Computed values

[WC] cubic AlSb (110) surface, 17.4 Å film: VBM depth below vacuum = 4.87 eV [observed: ionisation energy = 5.15 eV (single crystal, (110) face, photoelectric threshold)]
[DFT (PBEsol)] GaVSe₄ (C2): lattice parameter a = 7.693 Å, cell parameter along the b axis = 10.18 Å, length of lattice vector c = 5.438 Å, mass density = 4.814 g/cm3, mean nearest-neighbor separation = 2.302 Å, average distance between Ga and its 4 nearest neighbours = 2.424 Å